Simulation summary

ScAl5As5Se (space group P1)
functional: MACE-MPA-0 (machine-learned potential)
GH: 41.45 GPa
Hill Young's modulus EH: 105.8 GPa
highest Gamma-point phonon wavenumber of the calculated cell: 277.4 1/cm
Sc6As5Se–Al6As5Se mixing energy (C2/m endmembers as reference): 50.92 meV per atom
Poisson's ratio (Hill): 0.276
longitudinal sound speed in the polycrystalline material: 5.388 km/s